Computed values

When a (001) slab of barium titanate [P2_1/m] (film thickness 18.9 Å) is calculated with DFT (PBEsol), the E_vac − E_VBM is 5.29 eV. We ran MS0 on a (010) slab of Tl3SeF [P2_1/m] (film thickness 8.4 Å) and found that its E_vac − E_VBM is 4.41 eV. When a (010) slab of BeZn2S3 [Imm2] (film thickness 11.0 Å) is calculated with r2SCAN meta-GGA, the E_vac − E_VBM is 6.25 eV. When a (100) slab of ordered Ga0.8Al0.2Sb [I-4] (film thickness 4.8 Å) is calculated with HISS, the E_vac − E_VBM is 4.70 eV. We ran HISS on a (311) slab of fluorite calcium fluoride (film thickness 11.5 Å) and found that its E_vac − E_VBM is 9.63 eV. In experiments on CaF2 (Fm-3m), the ionisation energy is 11.96 eV (printed as work function, counted from valence band top). When a (010) slab of Ag2HgGeS3Te [Cm] (film thickness 8.0 Å) is calculated with WC, the E_vac − E_VBM is 5.73 eV. When a (010) slab of Cs2WO2F4 [C2/m] (film thickness 9.2 Å) is calculated with HSE06 hybrid DFT, the E_vac − E_VBM is 6.91 eV. We ran DFT (PBEsol) on a (001) slab of PbVO3Cl [Pnma] (film thickness 7.1 Å) and found that its E_vac − E_VBM is 7.39 eV. When a 2D sheet of digallium pentatelluride [C2/m] (2-layer-thick film) is calculated with r2SCAN+D3(BJ), the E_vac − E_VBM is 5.04 eV. When a tellurium substitutional on iodine (TeI) (next to 2 Ca and 1 Sr) in a sheet of Sr2CaI6 (substitution level 1/18) is calculated with HSE06 hybrid DFT, the E_vac − E_VBM is 6.61 eV. When the (10-10) surface of K2AgNiBr6 [R-3] (4.2 Å film) is calculated with DFT (PBEsol), the E_vac − E_VBM is 6.27 eV. When a sheet of AsS2 [C2] (3 layers) is calculated with r2SCAN+D3(BJ), the E_vac − E_VBM is 5.74 eV. When a (010) slab of ordered Cd0.8Zn0.2S0.8Te0.2 [Imm2] (film thickness 8.3 Å) is calculated with HSE06 hybrid DFT, the E_vac − E_VBM is 5.57 eV. We ran HSE06 hybrid DFT on a (100) slab of silver aluminate [Pna2_1] (film thickness 8.0 Å) and found that its E_vac − E_VBM is 6.16 eV. When the (100) surface of Cs2GeF2Cl4 [I4/mmm] (14.0 Å film) is calculated with HSE06 hybrid DFT, the E_vac − E_VBM is 7.67 eV. When a (001) slab of GeSi5 [P2/c] (H-terminated 12.3 Å slab) is calculated with sX-LDA, the E_vac − E_VBM is 5.35 eV.